When oxygen vacancy (V_O) close to the interface between amorphous La2O3 and amorphous SiO2 (at a depth of 1.8 Å in amorphous La2O3 from interface 1, 4-fold coordinated by La) is calculated with TASK (remark: one site in one model; a metastable level in HSE06; the glass itself may hold the carrier; a nearby site is lower; a lower state of another sort isn't counted; the same calculation in HSE06 missed its lab check), the thermodynamic transition level ε(+1/0) relative to the valence band maximum of amorphous La2O3 is 4.07 eV.